{"compound": "orthorhombic bismuth ferrite", "method": "HSE", "remark": "not the ground state", "computed band gap Eg [eV]": 2.1}
{"compound": "AlPt2CaSi (100) surface", "space_group": "P4/nmm", "system": "8.3 Å film", "method": "HSE", "computed band gap Eg [eV]": 0.0}
{"compound": "IrRh4Al5", "space_group": "P4/mmm", "method": "HSE03", "computed band gap Eg [eV]": 0.0}
{"compound": "TcRb2Br2I4 (110) surface", "space_group": "C2/m", "system": "12.3 Å film", "method": "HSE", "computed band gap Eg [eV]": 0.0}
{"compound": "ZnHfMg", "system": "(100) slab, about 8 Å thick, with Cd for the outermost Mg", "method": "HSE12s", "computed band gap Eg [eV]": 0.0}
{"compound": "BaMgAuAg", "space_group": "R3m", "method": "r²SCAN", "computed band gap Eg [eV]": 0.0}
{"compound": "Hg2Zn3S5", "space_group": "Cm", "method": "HSE", "computed band gap Eg [eV]": 1.7}
{"compound": "AlFe2W", "space_group": "P4/mmm", "method": "HSEsol", "computed band gap Eg [eV]": 0.0}
{"compound": "TiSi (titanium monosilicide)", "space_group": "Cmcm", "system": "(010)-oriented surface, 14.0 Å film", "method": "HSE", "computed band gap Eg [eV]": 0.0, "expt.": "bulk TiSi (Pnma): band gap = 0 eV (metallic, no gap)"}
{"compound": "V2Se3", "space_group": "P21/m", "method": "HSE", "computed band gap Eg [eV]": 0.0}
{"compound": "MoZnF6 (11-20) surface", "space_group": "R-3", "system": "5.2 Å film", "method": "HSE", "computed band gap Eg [eV]": 3.5}
{"compound": "CsPSSe2", "space_group": "Immm", "method": "HSE", "computed band gap Eg [eV]": 2.4}
{"compound": "BaSbAs (11-20) surface", "space_group": "P3m1", "system": "9.6 Å film", "method": "HSE", "computed band gap Eg [eV]": 0.0}
{"compound": "KRbNbBr2I4", "space_group": "C2", "method": "vdW-DF3-opt2", "computed band gap Eg [eV]": 0.0}
{"compound": "SrBaSi", "space_group": "Pnma", "method": "evGW@r2SCAN", "remark": "doubtful: the gap is so narrow that the bands may be crossed or inverted", "computed band gap Eg [eV]": 0.1}
{"compound": "PtRb2H6", "space_group": "Fm-3m", "method": "HSE", "computed band gap Eg [eV]": 5.1}